(10-14) surface of CoCl2 with one extra CoCl2 unit, reaction Co(NMe2)* + Cl* + HNMe2(g) → Co(NMe2)2* + HCl(g) at the added Co atom (originally bonded to 4 Cl), 1.49 nm² surface cell by RPBE//r²SCAN+rVV10 (remark: not checked against measurements; its electronic state is in doubt) → reaction energy of the ligand's uptake 0.71 eV
otherwise H-covered Si(110), band of the Ge-Cl stretch of Cl bonded to Ge (one mode per cell) at the reacting site after the step SiH2Cl2(g) → SiH2Cl* + Cl* (at two bonded surface atoms (bare Ge and bare Ge)), 1.3 nm² cell by DFT (PBEsol) (remark: not checked against measurements; the product may have lower forms; less sure, as it couples to atoms that were held; rough, from few k-points) → infrared intensity (per cell, summed over both in-plane directions) 28 km/mol